GaAl3P3Sb in R3m, rhombohedral by DFT-LDA -> electron effective mass m* 0.23 m₀
Y4SnSbS2 in P2/m, monoclinic, (010) in-plane biaxial strain of -2.4% by optPBE-vdW -> electronic DOS in a window of about ±0.2 eV centered on the Fermi energy 0.313 states/eV per atom